Relaxed structures from a DFT study of these cases:
- a C vacancy with added H near the interface of nitrided SiO2 on the polar faces of 4H-SiC
- a C vacancy near the interface of nitrided SiO2 on the polar faces of 4H-SiC

They can include metastable forms and reference structures, such as a clean host or a free molecule. Learned potentials proposed many of the starting structures, and made any amorphous part.

A periodic cell (C82H4N13O62Si122, charge -2, net moment 1 μB), relaxed in r2SCAN:
283
Lattice="11.0972 0 0 -0.4268 11.089 0 -0.4669 -0.38 26.8402" pbc="T T T"
C 7.998 0.705 0.541
C 2.039 2.063 0.713
C 3.3 7.292 0.697
C 0.221 7.952 0.69
C 10.142 2.943 0.797
C 6.352 6.521 0.759
N 5.019 1.383 0.916
C 1.228 5.062 0.86
N 8.39 8.787 0.881
N 5.42 9.568 0.86
N 2.463 10.253 0.933
N 10.557 10.974 0.893
N 7.109 3.615 0.964
N 4.208 4.29 0.966
N 9.264 5.828 1
Si 9.743 1.137 1.315
Si 5.041 7.857 1.291
Si 2.008 8.555 1.339
Si 10.06 9.292 1.305
Si 7.118 10.007 1.26
Si 1.59 0.326 1.369
Si 6.694 1.91 1.355
Si 3.773 2.594 1.368
Si 0.777 3.338 1.432
Si 8.789 4.141 1.439
Si 5.856 4.781 1.443
Si 2.958 5.518 1.432
Si 8.063 7.08 1.411
Si 4.154 10.762 1.366
Si -0.145 6.254 1.473
C 1.593 0.382 3.246
C 9.698 1.136 3.209
C 6.726 1.863 3.235
C 5.009 7.776 3.196
C 2.007 8.5 3.225
C 10.141 9.242 3.209
C 7.147 10.03 3.178
C 4.159 10.738 3.241
C 3.728 2.596 3.254
C 0.76 3.338 3.289
C 8.846 4.092 3.298
C 5.87 4.832 3.301
C 2.897 5.566 3.29
C -0.106 6.29 3.315
C 7.996 7.06 3.278
Si 6.298 0.145 3.876
Si 3.303 0.874 3.896
Si 0.315 1.608 3.893
Si 8.423 2.356 3.897
Si 5.441 3.093 3.907
Si 2.468 3.832 3.921
Si 10.562 4.565 3.933
Si 7.571 5.332 3.932
Si 4.596 6.066 3.914
Si 1.605 6.788 3.914
Si 9.706 7.543 3.917
Si 6.715 8.301 3.869
Si 3.726 9.01 3.869
Si 0.738 9.742 3.884
Si 8.854 10.49 3.855
C 6.306 0.144 5.756
C 3.31 0.878 5.774
C 0.317 1.611 5.77
C 8.431 2.354 5.782
C 5.448 3.096 5.787
C 2.462 3.837 5.795
C 10.564 4.572 5.803
C 7.572 5.328 5.805
C 4.593 6.066 5.793
C 1.602 6.79 5.788
C 9.705 7.541 5.795
C 6.711 8.286 5.768
C 3.73 9.007 5.759
C 0.746 9.739 5.768
C 8.857 10.481 5.753
Si 1.605 0.373 6.412
Si 9.712 1.111 6.407
Si 6.725 1.86 6.422
Si 3.741 2.6 6.422
Si 0.751 3.334 6.421
Si 8.85 4.086 6.418
Si 5.864 4.827 6.433
Si 2.887 5.567 6.428
Si -0.11 6.308 6.425
Si 7.994 7.055 6.431
Si 5.006 7.791 6.426
Si 2.028 8.515 6.43
Si 10.141 9.263 6.428
Si 7.147 10.005 6.412
Si 4.169 10.736 6.403
C 4.195 10.744 8.249
C 1.612 0.375 8.266
C 9.715 1.102 8.279
C 6.728 1.869 8.301
C 3.746 2.606 8.288
C 0.75 3.338 8.292
C 8.841 4.092 8.283
C 5.858 4.827 8.313
C 2.887 5.565 8.3
C -0.119 6.313 8.293
C 7.994 7.051 8.315
C 5.003 7.785 8.306
C 2.031 8.506 8.29
C 10.145 9.264 8.313
C 7.15 9.998 8.297
Si 8.005 0.632 8.942
Si 5.013 1.363 8.946
Si 2.05 2.069 8.912
Si 10.11 2.836 8.878
Si 7.142 3.595 8.944
Si 1.172 5.095 8.906
Si 9.28 5.809 8.944
Si -0.068 -0.104 8.961
Si 4.149 4.328 8.96
Si 6.277 6.558 8.953
Si 3.287 7.298 8.966
Si 0.326 8.03 8.977
Si 8.433 8.782 8.953
Si 5.429 9.512 8.951
Si 2.499 10.249 9
H 1.703 9.794 10.383
C 10.091 2.833 10.725
C 7.999 0.639 10.833
C 4.997 1.382 10.829
C 2.047 2.06 10.763
C 7.136 3.6 10.834
C 1.157 5.099 10.765
C 9.258 5.792 10.841
C 6.264 6.559 10.845
C 8.411 8.789 10.844
C 5.394 9.508 10.839
C -0.066 -0.101 10.862
C 4.139 4.343 10.865
C 3.252 7.302 10.866
C 0.249 7.978 10.885
Si 0.743 3.314 11.17
Si 9.738 1.131 11.445
Si 6.685 1.864 11.437
Si 8.86 4.058 11.441
Si 7.983 7.056 11.44
Si 7.088 10.011 11.449
Si 3.886 10.712 11.384
Si 3.704 2.593 11.46
Si 5.858 4.831 11.476
Si 2.832 5.569 11.491
Si -0.132 6.268 11.5
Si 4.959 7.791 11.48
Si 1.941 8.595 11.541
Si 10.131 9.281 11.484
Si 1.737 0.279 11.569
C 0.725 3.324 12.896
C 9.718 1.173 13.345
C 6.673 1.886 13.314
C 7.988 7.062 13.312
C 7.097 10.016 13.344
C 3.678 2.61 13.388
C 8.89 4.051 13.365
C 5.893 4.838 13.397
C 2.815 5.51 13.438
C 4.95 7.737 13.414
C 10.106 9.313 13.411
C 4.106 10.719 13.374
C -0.145 6.247 13.461
C 1.936 8.469 13.451
C 1.564 0.433 13.611
Si 6.22 0.156 13.928
Si 0.353 1.837 13.933
Si 8.396 2.356 13.921
Si 2.206 3.74 13.899
Si -0.383 4.384 13.911
Si 7.65 5.332 13.924
Si 3.66 9.001 13.939
Si 8.795 10.555 13.944
Si 3.319 0.883 14.043
Si 5.41 3.128 13.982
Si 4.54 5.979 14.046
Si 9.669 7.584 13.964
Si 6.679 8.274 13.965
Si 1.55 6.729 14.099
Si 0.708 9.754 14.116
C 0.718 3.335 15.216
H 6.701 8.261 15.449
O 8.385 2.195 15.571
O 7.931 5.45 15.552
O 3.495 8.916 15.584
O 8.551 10.733 15.592
N 6.3 0.413 15.696
O 3.638 0.994 15.68
O 4.554 5.697 15.703
N 9.505 7.761 15.692
N 5.384 3.114 15.758
N 1.612 6.763 15.899
N 0.73 9.412 15.879
Si 7.919 0.754 16.18
Si 5.07 1.474 16.296
H 0.703 3.325 16.307
Si 2.131 8.409 16.297
Si 8.971 6.311 16.439
Si 5.004 4.501 16.719
Si -0.625 8.752 16.728
O 10.325 5.426 16.757
Si 0.591 6.237 17.199
O 6.103 5.166 17.737
O 7.926 0.866 17.771
O 3.904 3.938 17.83
O 8.208 6.769 17.767
O 0.006 7.659 17.774
O 2.587 8.383 17.84
O 4.939 1.535 17.928
O 9.734 9.663 17.86
Si 6.86 6.346 18.525
O 1.148 5.637 18.635
Si 4 2.596 18.739
O 5.942 7.674 18.703
O 0.278 0.642 18.824
O 2.522 1.978 18.958
Si 9.998 10.469 19.221
Si 7.619 0.392 19.266
O 6.032 10.34 19.338
Si 2.463 8.84 19.359
O 2.067 10.408 19.377
Si 1.724 0.732 19.553
Si 5.528 8.839 19.746
O 9.003 -0.212 19.811
O 7.417 5.817 19.949
Si 0.672 6.378 20.029
O 3.941 8.784 20.012
O 7.39 1.74 20.134
O 10.128 6.226 20.136
O 1.431 7.833 20.122
O 4.605 2.821 20.221
O -0.39 9.811 20.57
Si 8.791 5.525 20.752
O 8.915 3.894 20.863
O 1.418 0.868 21.159
O 6.22 8.446 21.151
Si 7.905 2.71 21.333
O 1.176 5.646 21.397
Si 5.116 2.621 21.733
Si 0.208 10.683 21.822
O 6.537 3.389 21.904
O 5.432 1.079 22.149
O 8.565 6.13 22.226
O 7.605 10.413 22.163
O 8.636 1.834 22.49
Si 6.604 9.203 22.506
O 10.528 0.063 22.773
O 3.978 3.123 22.752
O 1.261 9.917 22.792
Si 8.969 0.331 22.998
Si 1.284 5.784 22.996
O 5.314 9.818 23.253
O 2.338 6.925 23.439
Si 5.284 0.248 23.532
Si 7.726 6.604 23.499
O 7.328 8.157 23.459
O 1.827 4.378 23.554
O 6.396 5.696 23.667
O -0.106 6.132 23.733
O 3.722 0.233 23.866
Si 3.181 3.665 24.038
Si 2.037 10.365 24.151
O 8.622 0.012 24.565
O 4.589 7.319 24.663
O 6.148 0.879 24.768
O 4.197 4.684 24.776
Si 5.294 5.865 24.829
O 8.634 6.533 24.813
Si 2.993 7.527 24.783
O 2.578 9.063 24.914
O 1.507 0.136 25.117
O 2.651 2.532 25.061
Si 10.126 6.052 25.102
O -0.046 2.162 25.204
O 8.281 2.367 25.34
Si 7.608 0.868 25.518
O 9.986 4.467 25.45
Si 1.428 1.654 25.688
Si 9.742 2.911 25.826
O 2.542 6.709 26.114
O -0.282 7.15 26.114
O 6.128 5.879 26.202
H 0.806 4.69 26.611

A periodic cell (C82H4N13O62Si122, charge -1), relaxed in r2SCAN:
283
Lattice="11.0972 0 0 -0.4268 11.089 0 -0.4669 -0.38 26.8402" pbc="T T T"
C 8.007 0.712 0.542
C 2.047 2.068 0.716
C 3.308 7.298 0.696
C 0.23 7.958 0.691
C 10.15 2.949 0.798
C 6.362 6.526 0.757
N 5.028 1.389 0.919
C 1.237 5.068 0.865
N 8.402 8.794 0.883
N 5.43 9.575 0.86
N 2.472 10.259 0.938
N 10.566 10.98 0.897
N 7.12 3.622 0.966
N 4.216 4.296 0.97
N 9.276 5.834 1.005
Si 9.751 1.144 1.313
Si 5.051 7.863 1.283
Si 2.017 8.561 1.337
Si 10.071 9.298 1.304
Si 7.129 10.014 1.254
Si 1.599 0.332 1.367
Si 6.704 1.916 1.351
Si 3.781 2.6 1.364
Si 0.784 3.342 1.431
Si 8.8 4.147 1.437
Si 5.865 4.787 1.44
Si 2.966 5.525 1.431
Si 8.074 7.086 1.407
Si 4.163 10.768 1.362
Si -0.134 6.26 1.475
C 9.709 1.144 3.213
C 6.737 1.871 3.234
C 5.02 7.781 3.193
C 2.018 8.507 3.229
C 10.154 9.249 3.213
C 7.16 10.036 3.175
C 4.17 10.744 3.243
C 1.602 0.387 3.251
C 3.736 2.602 3.255
C 0.768 3.345 3.294
C 8.857 4.1 3.3
C 5.881 4.837 3.301
C 2.905 5.574 3.295
C -0.093 6.299 3.323
C 8.007 7.066 3.278
Si 8.867 10.497 3.85
Si 6.312 0.152 3.865
Si 3.312 0.88 3.891
Si 0.325 1.615 3.893
Si 8.433 2.365 3.893
Si 5.449 3.098 3.901
Si 2.476 3.838 3.918
Si 10.573 4.574 3.933
Si 7.581 5.339 3.927
Si 4.607 6.07 3.907
Si 1.618 6.799 3.92
Si 9.717 7.55 3.916
Si 6.726 8.307 3.86
Si 3.737 9.014 3.862
Si 0.751 9.749 3.886
C 6.326 0.151 5.746
C 3.32 0.882 5.776
C 0.329 1.617 5.781
C 8.441 2.366 5.783
C 5.454 3.1 5.786
C 2.469 3.843 5.796
C 10.575 4.587 5.811
C 7.581 5.336 5.804
C 4.604 6.067 5.788
C 1.618 6.807 5.806
C 9.717 7.551 5.8
C 6.724 8.29 5.763
C 3.746 9.011 5.757
C 0.762 9.746 5.782
C 8.872 10.49 5.752
Si 1.619 0.378 6.418
Si 9.719 1.121 6.4
Si 6.734 1.868 6.412
Si 3.746 2.605 6.415
Si 0.759 3.346 6.419
Si 8.858 4.099 6.415
Si 5.873 4.83 6.425
Si 2.899 5.57 6.423
Si -0.096 6.324 6.429
Si 8.006 7.061 6.423
Si 5.021 7.788 6.413
Si 2.052 8.534 6.445
Si 10.154 9.272 6.426
Si 7.163 10.008 6.397
Si 4.194 10.741 6.373
C 4.239 10.745 8.213
C 1.626 0.376 8.294
C 9.715 1.117 8.277
C 6.73 1.875 8.298
C 3.742 2.603 8.289
C 0.75 3.351 8.298
C 8.848 4.11 8.285
C 5.864 4.824 8.309
C 2.899 5.562 8.297
C -0.097 6.341 8.306
C 8.008 7.056 8.312
C 5.021 7.772 8.295
C 2.068 8.538 8.343
C 10.16 9.278 8.322
C 7.17 9.998 8.284
Si 8 0.635 8.928
Si 5.015 1.359 8.931
Si 2.04 2.084 8.908
Si 10.105 2.853 8.874
Si 7.146 3.599 8.938
Si 1.184 5.109 8.904
Si 9.298 5.827 8.943
Si 6.296 6.548 8.946
Si 8.449 8.783 8.946
Si 5.459 9.492 8.915
Si -0.079 -0.084 8.951
Si 4.159 4.319 8.956
Si 3.319 7.276 8.972
Si 0.36 8.067 8.982
Si 2.586 10.296 8.982
C 10.066 2.853 10.723
C 7.951 0.633 10.821
C 4.919 1.283 10.809
C 2.003 2.105 10.772
C 7.125 3.58 10.829
C 1.165 5.122 10.769
C 9.299 5.827 10.846
C 6.3 6.523 10.842
C 8.433 8.787 10.841
C 5.415 9.438 10.802
C -0.162 -0.057 10.86
C 4.15 4.286 10.864
C 3.324 7.178 10.866
C 0.381 8.104 10.891
Si 0.702 3.368 11.178
Si 3.871 10.448 11.299
Si 9.648 1.168 11.443
Si 6.625 1.834 11.42
Si 8.85 4.08 11.442
Si 8.001 7.055 11.443
Si 7.087 9.995 11.438
Si 3.695 2.553 11.459
Si 5.861 4.806 11.477
Si 2.855 5.504 11.502
Si -0.082 6.332 11.504
Si 5 7.725 11.482
Si 10.144 9.305 11.496
H 1.905 10.479 11.527
Si 2.178 8.497 11.599
Si 1.419 0.548 11.655
C 0.689 3.335 12.907
C 9.668 1.188 13.345
C 6.627 1.881 13.291
C 7.98 7.067 13.313
C 7.063 10.014 13.326
C 4.029 10.696 13.306
C 3.646 2.603 13.379
C 8.864 4.059 13.365
C 5.879 4.829 13.398
C 2.804 5.496 13.45
C 4.947 7.722 13.416
C 10.087 9.326 13.411
C -0.149 6.268 13.459
C 1.936 8.449 13.476
C 1.49 0.473 13.621
Si 6.166 0.153 13.889
Si 8.342 2.364 13.917
Si 2.178 3.738 13.907
Si -0.415 4.41 13.912
Si 7.631 5.34 13.932
Si 8.757 10.563 13.942
Si 3.278 0.883 14.016
Si 0.281 1.88 13.98
Si 5.378 3.123 13.982
Si 9.655 7.594 13.972
Si 6.669 8.271 13.969
Si 3.652 8.983 13.954
Si 4.533 5.966 14.06
Si 1.541 6.72 14.125
Si 0.688 9.748 14.12
C 0.675 3.359 15.23
H 6.698 8.275 15.451
O 3.589 0.967 15.648
O 8.315 2.19 15.561
O 7.923 5.462 15.553
O 3.506 8.913 15.599
O 8.504 10.736 15.581
N 6.237 0.393 15.657
O 4.549 5.69 15.71
N 9.496 7.775 15.692
N 5.34 3.099 15.752
N 1.609 6.763 15.911
N 0.731 9.415 15.87
Si 7.853 0.742 16.167
Si 5.016 1.456 16.281
H 0.657 3.353 16.32
Si 2.135 8.411 16.309
Si 8.955 6.328 16.449
Si 4.993 4.492 16.73
Si -0.629 8.764 16.729
O 10.312 5.444 16.758
Si 0.58 6.245 17.214
O 6.104 5.155 17.732
O 7.847 0.848 17.753
O 3.896 3.933 17.837
O 8.181 6.792 17.765
O -0.002 7.673 17.772
O 9.733 9.687 17.844
O 4.885 1.511 17.907
O 2.576 8.39 17.85
Si 6.842 6.344 18.534
O 1.139 5.643 18.64
Si 3.978 2.585 18.744
O 5.908 7.659 18.718
O 0.257 0.659 18.829
O 2.494 1.988 18.958
Si 9.983 10.481 19.221
Si 7.583 0.384 19.263
O 6.002 10.329 19.346
Si 2.442 8.847 19.373
O 2.044 10.415 19.371
Si 1.702 0.74 19.56
O 8.977 -0.213 19.784
Si 5.502 8.829 19.763
O 7.413 5.814 19.948
Si 0.661 6.376 20.042
O 3.914 8.784 20.03
O 7.372 1.738 20.122
O 10.12 6.219 20.134
O 1.405 7.839 20.125
O 4.599 2.793 20.217
O -0.41 9.824 20.569
Si 8.785 5.515 20.754
O 8.908 3.884 20.851
O 1.407 0.872 21.165
O 6.198 8.438 21.164
Si 7.892 2.705 21.324
O 1.175 5.645 21.402
Si 5.11 2.615 21.733
Si 0.197 10.686 21.827
O 6.527 3.391 21.891
O 5.435 1.077 22.158
O 8.567 6.116 22.23
O 7.608 10.401 22.151
O 8.62 1.827 22.48
Si 6.604 9.198 22.513
O 3.971 3.124 22.747
O 10.521 0.067 22.779
O 1.254 9.918 22.792
Si 8.959 0.327 22.992
Si 1.287 5.783 23.003
O 5.325 9.821 23.273
O 2.349 6.919 23.44
Si 5.284 0.249 23.542
Si 7.729 6.599 23.501
O 7.335 8.151 23.458
O 1.824 4.376 23.562
O 6.398 5.693 23.669
O -0.101 6.141 23.738
O 3.72 0.228 23.866
Si 3.182 3.665 24.039
Si 2.034 10.363 24.15
O 8.607 0.01 24.558
O 4.594 7.319 24.677
O 6.141 0.891 24.781
O 4.199 4.682 24.777
Si 5.298 5.863 24.83
O 8.636 6.531 24.818
Si 2.997 7.526 24.783
O 2.574 9.06 24.915
O 1.509 0.133 25.123
O 2.659 2.531 25.065
Si 10.13 6.057 25.104
O -0.04 2.163 25.206
O 8.289 2.37 25.341
Si 7.607 0.874 25.514
O 9.997 4.471 25.457
Si 1.434 1.654 25.686
Si 9.75 2.915 25.824
O 2.542 6.71 26.117
O -0.279 7.154 26.119
O 6.136 5.872 26.203
H 0.812 4.695 26.615

A periodic cell (C82H4N13O62Si122, charge -1), relaxed in r2SCAN:
283
Lattice="11.0972 0 0 -0.4268 11.089 0 -0.4669 -0.38 26.8402" pbc="T T T"
C 7.981 0.707 0.535
C 2.022 2.066 0.708
C 3.283 7.294 0.689
C 0.204 7.955 0.682
C 10.124 2.946 0.79
C 6.336 6.523 0.754
N 5.002 1.385 0.91
C 1.211 5.066 0.853
N 8.37 8.789 0.876
N 5.402 9.57 0.855
N 2.445 10.255 0.928
N 10.538 10.976 0.886
N 7.091 3.617 0.961
N 4.191 4.292 0.961
N 9.245 5.83 0.997
Si 7.1 10.01 1.249
Si 9.723 1.139 1.303
Si 6.677 1.911 1.344
Si 5.024 7.858 1.279
Si 1.99 8.556 1.325
Si 10.04 9.293 1.291
Si 1.571 0.329 1.353
Si 3.755 2.596 1.355
Si 0.76 3.341 1.419
Si 8.772 4.143 1.429
Si 5.838 4.784 1.434
Si 2.942 5.52 1.421
Si 8.044 7.082 1.404
Si 4.136 10.764 1.352
Si -0.164 6.256 1.461
C 1.573 0.384 3.235
C 9.677 1.138 3.201
C 6.708 1.865 3.23
C 3.711 2.6 3.246
C 4.991 7.778 3.191
C 1.988 8.5 3.216
C 10.118 9.243 3.199
C 7.127 10.032 3.173
C 4.141 10.74 3.234
C 0.743 3.343 3.281
C 8.827 4.094 3.293
C 5.852 4.835 3.297
C 2.881 5.567 3.283
C -0.126 6.291 3.307
C 7.976 7.062 3.275
Si 8.833 10.491 3.844
Si 6.28 0.148 3.863
Si 3.285 0.879 3.875
Si 0.292 1.614 3.87
Si 8.404 2.358 3.887
Si 5.424 3.096 3.897
Si 2.451 3.835 3.91
Si 10.543 4.566 3.921
Si 7.553 5.334 3.925
Si 4.579 6.069 3.906
Si 1.585 6.785 3.895
Si 9.686 7.543 3.905
Si 6.695 8.303 3.861
Si 3.707 9.011 3.852
Si 0.714 9.742 3.859
C 0.288 1.62 5.749
C 0.718 9.74 5.746
C 8.832 10.482 5.749
C 6.288 0.149 5.752
C 3.289 0.884 5.758
C 8.413 2.355 5.777
C 5.433 3.1 5.782
C 2.447 3.84 5.791
C 10.546 4.571 5.796
C 7.555 5.329 5.803
C 4.576 6.071 5.793
C 1.579 6.781 5.772
C 9.684 7.539 5.788
C 6.689 8.289 5.769
C 3.706 9.011 5.752
Si 1.567 0.387 6.351
Si 9.69 1.112 6.396
Si 6.71 1.867 6.415
Si 3.728 2.606 6.41
Si 0.735 3.337 6.409
Si 8.833 4.086 6.411
Si 5.848 4.831 6.428
Si 2.871 5.569 6.421
Si -0.133 6.304 6.412
Si 7.974 7.055 6.425
Si 4.985 7.795 6.423
Si 1.994 8.5 6.378
Si 10.113 9.261 6.412
Si 7.123 10.005 6.41
Si 4.157 10.747 6.365
C 1.569 0.385 8.207
C 4.165 10.758 8.237
C 9.701 1.1 8.272
C 6.715 1.87 8.301
C 3.738 2.613 8.283
C 0.743 3.331 8.284
C 8.831 4.089 8.279
C 5.844 4.833 8.315
C 2.87 5.577 8.301
C -0.137 6.305 8.285
C 7.972 7.052 8.315
C 4.975 7.798 8.316
C 1.982 8.492 8.251
C 10.113 9.259 8.301
C 7.114 10.004 8.306
Si 2.436 10.24 8.709
Si 7.996 0.635 8.943
Si 5.006 1.385 8.944
Si 2.05 2.064 8.901
Si 10.103 2.833 8.873
Si 7.133 3.601 8.944
Si 1.158 5.088 8.901
Si 9.261 5.806 8.94
Si -0.094 -0.115 8.95
Si 4.136 4.34 8.959
Si 6.256 6.565 8.955
Si 3.261 7.31 8.97
Si 0.28 8.019 8.958
Si 8.401 8.783 8.951
Si 5.389 9.525 8.96
H 2.467 10.209 10.173
C 2.085 1.984 10.749
C 10.105 2.822 10.72
C -0.017 -0.134 10.841
C 8.018 0.64 10.839
C 5.05 1.442 10.837
C 7.149 3.621 10.836
C 1.158 5.078 10.76
C 9.25 5.793 10.838
C 6.239 6.582 10.85
C 8.373 8.795 10.844
C 4.131 4.365 10.867
C 3.206 7.365 10.883
C 0.21 7.966 10.865
C 5.305 9.561 10.869
Si 0.772 3.266 11.154
Si 9.784 1.111 11.437
Si 8.877 4.056 11.439
Si 7.971 7.056 11.444
Si 6.737 1.894 11.454
Si 3.704 2.608 11.466
Si 5.856 4.843 11.482
Si 2.817 5.587 11.499
Si -0.137 6.246 11.495
Si 4.928 7.809 11.504
Si 10.107 9.281 11.479
Si 7.069 10.029 11.468
Si 1.893 0.112 11.618
Si 1.821 8.594 11.614
Si 4.026 10.903 11.586
C 0.761 3.295 12.88
C 9.756 1.153 13.339
C 6.709 1.882 13.332
C 7.998 7.052 13.313
C 3.706 2.597 13.396
C 8.915 4.04 13.359
C 5.908 4.834 13.397
C 2.827 5.497 13.442
C 4.96 7.731 13.431
C 10.125 9.296 13.41
C 7.119 10.009 13.36
C -0.128 6.228 13.46
C 1.952 8.437 13.493
C 4.172 10.717 13.477
C 1.628 0.378 13.613
Si 0.396 1.804 13.908
Si 8.439 2.347 13.928
Si 2.23 3.721 13.898
Si -0.357 4.355 13.899
Si 7.668 5.32 13.926
Si 6.283 0.158 13.995
Si 5.44 3.126 13.998
Si 9.682 7.566 13.971
Si 6.697 8.263 13.978
Si 3.68 8.979 13.99
Si 8.825 10.542 13.953
Si 3.354 0.882 14.094
Si 4.553 5.967 14.056
Si 1.564 6.699 14.13
Si 0.724 9.724 14.147
C 0.747 3.292 15.201
O 7.944 5.43 15.55
H 6.713 8.252 15.461
O 8.448 2.195 15.576
O 3.494 8.908 15.622
O 8.588 10.732 15.598
N 6.355 0.432 15.742
O 3.677 1.011 15.721
O 4.56 5.692 15.705
N 9.513 7.741 15.694
N 5.417 3.122 15.768
N 1.62 6.739 15.918
N 0.73 9.39 15.903
Si 7.98 0.766 16.214
Si 5.116 1.49 16.334
H 0.727 3.277 16.291
Si 2.129 8.386 16.331
Si 8.985 6.286 16.444
Si 5.014 4.505 16.733
O 10.342 5.4 16.747
Si -0.631 8.731 16.748
Si 0.595 6.212 17.219
O 6.109 5.172 17.744
O 7.993 0.883 17.799
O 3.906 3.934 17.826
O 8.227 6.747 17.77
O 0.003 7.634 17.784
O 2.587 8.351 17.866
O 9.726 9.642 17.874
O 4.984 1.558 17.959
Si 6.873 6.348 18.534
O 1.151 5.618 18.651
O 5.967 7.686 18.691
O 0.298 0.615 18.815
Si 4.011 2.603 18.757
O 2.544 1.957 18.957
Si 10.01 10.454 19.232
Si 7.646 0.398 19.287
O 6.054 10.347 19.327
Si 2.48 8.824 19.384
O 2.086 10.392 19.386
Si 1.739 0.715 19.556
Si 5.552 8.845 19.741
O 9.024 -0.216 19.836
O 7.423 5.821 19.957
Si 0.678 6.365 20.047
O 3.966 8.778 20.015
O 10.135 6.226 20.147
O 1.448 7.815 20.142
O 7.403 1.742 20.153
O 4.605 2.853 20.235
O -0.373 9.792 20.572
Si 8.795 5.531 20.765
O 8.918 3.902 20.881
O 6.251 8.45 21.141
O 1.421 0.857 21.158
Si 7.912 2.715 21.353
O 1.179 5.625 21.408
Si 5.116 2.633 21.746
Si 0.212 10.672 21.825
O 6.542 3.388 21.924
O 5.416 1.082 22.143
O 8.563 6.147 22.233
O 7.591 10.432 22.176
O 8.65 1.842 22.507
Si 6.601 9.209 22.505
O 10.529 0.052 22.77
O 3.976 3.132 22.764
O 1.264 9.908 22.796
Si 8.975 0.334 23.006
Si 1.281 5.78 23.005
O 5.291 9.812 23.23
O 2.334 6.926 23.439
Si 5.272 0.243 23.52
Si 7.716 6.617 23.502
O 7.318 8.17 23.469
O 1.819 4.38 23.579
O 6.386 5.707 23.665
O -0.113 6.135 23.732
O 3.715 0.234 23.873
Si 3.178 3.667 24.051
Si 2.032 10.364 24.156
O 8.634 0.016 24.575
O 4.581 7.323 24.68
O 6.145 0.866 24.756
O 4.194 4.685 24.791
Si 5.288 5.869 24.829
O 8.622 6.54 24.818
Si 2.984 7.528 24.783
O 2.569 9.064 24.927
O 1.495 0.136 25.117
O 2.647 2.53 25.07
Si 10.114 6.056 25.095
O -0.059 2.165 25.199
O 8.262 2.372 25.34
O 9.972 4.471 25.45
Si 7.6 0.867 25.508
Si 1.415 1.656 25.678
Si 9.727 2.914 25.816
O 2.523 6.705 26.11
O -0.293 7.151 26.11
O 6.127 5.879 26.202
H 0.79 4.694 26.603
